## GdSnN (P4/nmm), at 1 GPa
HSEsol results
N(E) within ~0.2 eV of E_F: 0.364 states/eV per atom
near-E_F spin polarization: 33.75 %
maximum local spin moment: 6.915 μ_B

## B19 MoRh (Pmma), +3% shear strain between [100] and [001]
HSE06 results
N(E) within ~0.2 eV of E_F: 0.563 states/eV per atom
average Fermi velocity: 6.431 10⁵ m/s
strain energy per atom: -1.025 meV per atom
shear stress τ: 2.389 GPa

## Ca3AlN3 (P4/mmm)
PBEsol results
N(E) within ~0.2 eV of E_F: 0.373 states/eV per atom

## Fe5Ni (P4/mmm)
r2SCAN-L results
remark: not the ground state
N(E) within ~0.2 eV of E_F: 0.769 states/eV per atom
near-E_F spin polarization: -48.68 %
maximum local spin moment: 2.661 μ_B

## Cu2RhAl3 (Cmmm)
BLYP results
N(E) within ~0.2 eV of E_F: 0.239 states/eV per atom

## PtNi3 (R-3m)
HSE12s results
remark: doubtful: the cell isn't fully relaxed
N(E) within ~0.2 eV of E_F: 0.240 states/eV per atom
near-E_F spin polarization: 4.20 %
maximum local spin moment: 1.265 μ_B

## TiHfGe (P4/nmm)
PBEsol results
remark: doubtful: the average over energy may be far from the value at the Fermi level itself, and can even change the other way
N(E) within ~0.2 eV of E_F: 0.771 states/eV per atom

## Cu2Sn (Fm-3m)
r2SCAN results
N(E) within ~0.2 eV of E_F: 0.373 states/eV per atom
average Fermi velocity: 11.42 10⁵ m/s

## BaRh2Mg3 (P6/mmm)
PBEsol results
N(E) within ~0.2 eV of E_F: 0.493 states/eV per atom
Hill shear modulus: 25.65 GPa
Hill Young's modulus E_H: 67.63 GPa
elastic constant C11: 80.31 GPa
elastic constant C12: 43.78 GPa
elastic constant C13: 54.08 GPa

## Zr2CS MAX phase (P63/mmc), -3% biaxial strain in the (10-10) plane
HSE03 results
N(E) within ~0.2 eV of E_F: 0.159 states/eV per atom

## FeIr2Mg3 (P4/mmm)
PBEsol results
remark: not the ground state
N(E) within ~0.2 eV of E_F: 0.634 states/eV per atom
near-E_F spin polarization: -57.65 %
Hill shear modulus: 57.01 GPa
Hill Young's modulus E_H: 148.0 GPa
elastic constant C11: 148.7 GPa
elastic constant C12: 115.6 GPa

## Sc2NiZn (Amm2), on the lattice of Y2NiZn
PBEsol results
N(E) within ~0.2 eV of E_F: 1.053 states/eV per atom
average Fermi velocity: 2.433 10⁵ m/s

## C11b Cr2Al, +2% uniaxial strain along [100]
r2SCAN results
N(E) within ~0.2 eV of E_F: 0.794 states/eV per atom
average Fermi velocity: 2.940 10⁵ m/s
strain energy per atom: 4.529 meV per atom
uniaxial stress (+ tensile, − compressive): 5.717 GPa

## Mo2PdSi3 (Amm2)
r2SCAN results
N(E) within ~0.2 eV of E_F: 0.700 states/eV per atom

## LaSc2Zn (P4/mmm)
MS-PBEl results
N(E) within ~0.2 eV of E_F: 1.212 states/eV per atom

## CoPdAg2In (P3m1), +2.4% biaxial strain in the (0001) plane, other dimensions held
PBEsol results
N(E) within ~0.2 eV of E_F: 1.081 states/eV per atom
near-E_F spin polarization: -64.87 %
maximum local spin moment: 1.900 μ_B
strain energy per atom: 15.16 meV per atom
mean in-plane stress σ_∥ (positive = tensile): 5.433 GPa

## In4NAs3 (P3m1), on the lattice of In4NP3
HSE06 results
N(E) within ~0.2 eV of E_F: 0.043 states/eV per atom

## TiWPt6 (P-6m2)
LDA results
N(E) within ~0.2 eV of E_F: 0.659 states/eV per atom

## Fe2CoGe (P4/mmm), -1% biaxial strain in the (100) plane
r2SCAN+rVV10 results
N(E) within ~0.2 eV of E_F: 0.676 states/eV per atom
average Fermi velocity: 4.050 10⁵ m/s
near-E_F spin polarization: -48.06 %
maximum local spin moment: 2.870 μ_B
strain energy per atom: 1.529 meV per atom
mean in-plane stress σ_∥ (positive = tensile): -1.947 GPa

## Zr2V2CN3 (Cmmm)
HSE06 results
N(E) within ~0.2 eV of E_F: 0.269 states/eV per atom

## rutile-type RuO2, +5.4% shear strain between [110] and [001]
HSE12s results
N(E) within ~0.2 eV of E_F: 0.152 states/eV per atom

## Ge2Sn (I-4m2)
PBEsol results
N(E) within ~0.2 eV of E_F: 0.069 states/eV per atom

## TiMoS4 (R3m), -0.8% uniaxial strain along [1-100]
LDA results
N(E) within ~0.2 eV of E_F: 0.289 states/eV per atom
strain energy per atom: 0.580 meV per atom
uniaxial stress (+ tensile, − compressive): -1.504 GPa

## PdGaSn (F-43m), on the lattice of PdAlSn
PBEsol results
N(E) within ~0.2 eV of E_F: 0.334 states/eV per atom
average Fermi velocity: 10.52 10⁵ m/s

## Nb2GaC MAX phase, +2.4% biaxial strain in the (10-10) plane, other dimensions held
PBEsol results
N(E) within ~0.2 eV of E_F: 0.455 states/eV per atom
strain energy per atom: 21.59 meV per atom
mean in-plane stress σ_∥ (positive = tensile): 9.527 GPa

## ordered Hf0.5Ti0.5Sn (P4/mmm), on the lattice of HfTiAl2
PBEsol+SOC results
N(E) within ~0.2 eV of E_F: 0.492 states/eV per atom
average Fermi velocity: 5.093 10⁵ m/s

## CdLaY (Cmcm)
HSE06 results
N(E) within ~0.2 eV of E_F: 0.657 states/eV per atom

## Ta2CrIr (P4/mmm), -3.6% biaxial strain in the (001) plane
PBEsol results
N(E) within ~0.2 eV of E_F: 0.641 states/eV per atom
average Fermi velocity: 3.578 10⁵ m/s
strain energy per atom: 25.98 meV per atom
mean in-plane stress σ_∥ (positive = tensile): -8.880 GPa

## ordered HfSe1.5Te0.5 (P3m1), -2.25% uniaxial strain along [1-100], other dimensions held
LDA results
N(E) within ~0.2 eV of E_F: 0.195 states/eV per atom

## Sn2GePb5 (Cmm2)
AM05 results
N(E) within ~0.2 eV of E_F: 0.225 states/eV per atom

## BaCu2Al (R-3m)
HSE06 results
N(E) within ~0.2 eV of E_F: 0.456 states/eV per atom
average Fermi velocity: 6.605 10⁵ m/s

## MgPd2Sn (Fm-3m)
PBEsol results
N(E) within ~0.2 eV of E_F: 0.352 states/eV per atom
average Fermi velocity: 9.702 10⁵ m/s